Ta_Hf in HfZrO4 in Pc (polar orthorhombic phase, Hf and Zr in alternate (001) planes, charge +1, atom: Hf with 7 O at 2.03 to 2.24 Å, 3.8 Å from the defect) was studied in r²SCAN, where its QTAIM atomic charge of Hf in the ground state equals 2.66 e and its Bader charge difference Δq of Hf (defective minus pristine crystal) equals 0.00 e.
Within r²SCAN, O_i in monoclinic HfO2 (charge 0, on the O site with 3 Hf at 2.04 to 2.14 Å) is found to have a mean QTAIM charge q(Hf) of 2 atoms 3.1 Å from the centre of the defect of 2.65 e, a net Bader charge of one hafnium atom located 3.3 Å from the centre of the defect of 2.65 e, a net Bader charge of one oxygen atom located 3.6 Å from the centre of the defect of -1.28 e and a net Bader charge of one oxygen atom located 4.3 Å from the centre of the defect of -1.35 e.